Simulation summary

## amorphous Si3N4 with 4.3 NH2/nm² and 4.3 NH/nm² vs amorphous SiO2 with 4.1 OH/nm², initial uptake of MoCl5 after the inhibitor bis(dimethylamino)dimethylsilane (100 Pa; a full layer wherever it stays), precursor supplied at 10 Pa
transition-state theory on rev-vdW-DF2//r²SCAN+rVV10 (no better than guessing on published processes) results
remark: this method missed its lab check on sticking probabilities; first steps on ideal surfaces, not a film's selectivity; one patch of a glass that a learned potential made; the slab has a lower form; this approach missed its lab check on selectivity
log10 of the uptake rate ratio of Si3N4 to SiO2 at 250 °C: 9.2